Simulation summary

RPBE//rev-vdW-DF2 predicts that the CCHCH2CCCH2CH2CHO + O → CCHCH2CCCH2CH2CO + OH reaction with all species adsorbed on Ru(0001) (remark: a lower path, on which other bonds change too, may exist) has a reaction barrier referenced to the separately adsorbed reactants of 1.56 eV. RPBE//rev-vdW-DF2 gives the reaction H2O* + O* → 2 OH* on Mo(111) (remark: a lower minimum lies just before the saddle; the top lies below the separated reactants or products) a reaction barrier referenced to the separately adsorbed reactants of -0.35 eV.